Calculated properties

formula & symmetry & case & method & remark & result \\
\hline
an adatom of Cl on free-standing monolayer 1T-HfSe2 & - & - & r²SCAN+rVV10 with spin–orbit coupling & such values missed their lab check & transition level ε(1+/1-) measured from the VBM -0.10 eV; transition level ε(1+/1-) measured down from the CBM 0.88 eV; (+1/-1) charge transition level relative to the vacuum level -5.81 eV \\
La substituting for Mo in free-standing monolayer 2H-MoS2 & - & - & HSE06 & a charge is only barely stable; such values missed their lab check & transition level ε(1+/0) measured from the VBM 0.06 eV; donor ionization energy (1+/0) 2.16 eV; (+1/0) charge transition level relative to the vacuum level -6.31 eV \\
zinc-blende SiGe & F-43m & C on Si's site next to a vacancy of Si, an ordered alloy, net spin 1 μB at charge -1 and 0 μB at charge -2 & HSE06 & the spin is unsure; the same atoms are lower as another defect & transition level ε(1-/2-) measured from the VBM 0.72 eV; transition level ε(1-/2-) measured down from the CBM 0.37 eV \\
alpha-N4Si3 & - & boron in an interstitial position & DD-RSH-CAM & a lower state may be missing; a charge may not be stable; an unsure finite-size correction; the carriers may be the host's own; this method missed its lab check & transition level ε(3-/5-) measured from the VBM 7.08 eV; transition level ε(3-/5-) measured down from the CBM 0.17 eV \\
monoclinic HfO2 & P21/c & Ta on Hf's site, net spin 0 μB at charge +1 and 1 μB at charge 0 & HSE06 & - & transition level ε(1+/0) measured from the VBM 4.58 eV; donor ionization energy (1+/0) 1.14 eV \\
tetragonal O2Zr & - & iridium substituting for zirconium & HSE06 & spin-orbit coupling matters here, and is left out; less sure for a partly filled d or f shell; an unsure finite-size correction; the host's gap may be too narrow & transition level ε(7+/6+) measured from the VBM 0.95 eV; transition level ε(7+/6+) measured down from the CBM 4.78 eV \\
extra Mo atom in fluorosilicate glass (SiOF) with 7% F & - & lowest-energy site per supercell, averaged over supercells & PBEsol on r²SCAN geometries & not checked against measurements; the glass is a bond-switching model & transition level ε(3+/2+) measured from the VBM 0.24 eV; transition level ε(2+/1+) measured from the VBM 2.12 eV; transition level ε(1+/0) measured from the VBM 3.07 eV \\
alpha-GeSe & Pnma & In on Ge's site & DD-RSH-CAM & may be too deep; a charge may not be stable; this method missed its lab check & acceptor ionization energy (0/1-) 0.47 eV; transition level ε(0/1-) measured down from the CBM 0.82 eV \\
YAG (Al5O12Y3) & Ia-3d, cubic & phosphorus substituting for oxygen & HSE06 & the host's gap may be too narrow; not checked against measurements & transition level ε(3+/1+) measured from the VBM 3.03 eV; transition level ε(3+/1+) measured down from the CBM 3.26 eV; transition level ε(1+/1-) measured from the VBM 3.77 eV; transition level ε(1+/1-) measured down from the CBM 2.52 eV \\
hafnon (HfO4Si) & - & tin substituting for hafnium & DD-RSH-CAM & - & transition level ε(0/2-) measured from the VBM 6.17 eV; transition level ε(0/2-) measured down from the CBM 2.69 eV \\
intralayer S interstitial in freestanding monolayer 2H-WS2 under 4% biaxial tensile strain & - & - & HSE06 & the same atoms are lower as another defect; a charge is only barely stable; such values missed their lab check & transition level ε(1+/0) measured from the VBM 0.02 eV; donor ionization energy (1+/0) 1.36 eV; (+1/0) charge transition level relative to the vacuum level -5.87 eV \\
indium phosphide (InP) & - & oxygen substituting for phosphorus & HSE06 & not converged with the cell's size; a charge may not be stable; this method missed its lab check & acceptor ionization energy (0/1-) 1.32 eV; transition level ε(0/1-) measured down from the CBM 0.09 eV \\